DFT results

When BaSrPdO₃ (C2/m, monoclinic) is calculated with r2SCAN, the conduction-band effective mass is 0.50 m_e.

We ran r²SCAN+rVV10 on MoO₂(OH)₂·H₂O (Pc, monoclinic) and found that its conduction-band effective mass is 1.40 m_e.

We ran r²SCAN+U on GaTiF₆ (P-1, triclinic) and found that its conduction-band effective mass is 9.70 m_e.

When Ag3RuF6 (P21/c) is calculated with r2SCAN, the conduction-band effective mass is 0.55 m_e.

We ran r2SCAN on Rb₃KTl₂H₆ (P-3m1, trigonal) and found that its conduction-band effective mass is 0.41 m_e.

We ran r2SCAN on CsRa₂Nb₃O₁₀ (P4/mmm, tetragonal) and found that its conduction-band effective mass is 0.46 m_e.

We ran r2SCAN on KHgAlF6 (P-31c) and found that its conduction-band effective mass is 0.87 m_e.

When C12H6O3 (C2/c) is calculated with r²SCAN+rVV10, the conduction-band effective mass is 4.50 m_e.

We ran r²SCAN+U on Ba4U3O10 (C2) and found that its conduction-band effective mass is 2.30 m_e.

We ran r²SCAN+rVV10 on NaTlSr₂Cl₆ (R3, rhombohedral) and found that its conduction-band effective mass is 1.10 m_e.

When KTlZnF4 (I4mm) is calculated with r2SCAN, the conduction-band effective mass is 0.67 m_e.

When RbSrTaO4 (P21/m) is calculated with r2SCAN, the conduction-band effective mass is 0.57 m_e.

When CsPb2CrBr8 (P-1) is calculated with r²SCAN+U+rVV10, the conduction-band effective mass is 15.00 m_e.

We ran r2SCAN on Na₂Pa₂O₅Cl₂ (I4/mmm, tetragonal) and found that its conduction-band effective mass is 9.60 m_e.

We ran r2SCAN on Na3U3TaN8 (R-3m) and found that its conduction-band effective mass is 20.00 m_e.

When NaTl₂MnCl₆ (I4/m, tetragonal) is calculated with r²SCAN+U+rVV10, the conduction-band effective mass is 4.30 m_e.

When Ca3LaP3 (P213) is calculated with r2SCAN, the conduction-band effective mass is 2.00 m_e.

We ran r²SCAN+U on YAc2MoO6 (P21/c) and found that its conduction-band effective mass is 2.10 m_e.

When RbTlHgBr₄ (P2₁/m, monoclinic) is calculated with r²SCAN+rVV10, the conduction-band effective mass is 1.30 m_e.

When BaAmCl₆ (R-3, rhombohedral) is calculated with r²SCAN+rVV10, the conduction-band effective mass is 11.00 m_e.

When Sr3B6O11(OH)2 (P-1) is calculated with r2SCAN, the conduction-band effective mass is 0.63 m_e.

When Ba₄GdCo₃O₁₂ (Cm, monoclinic) is calculated with r²SCAN+U, the conduction-band effective mass is 11.00 m_e.

When Ca₂Ge₇O₁₆ (P-4b2, tetragonal) is calculated with r2SCAN, the conduction-band effective mass is 0.39 m_e.

We ran r²SCAN+rVV10 on C8H8OS (P21/c) and found that its conduction-band effective mass is 6.80 m_e.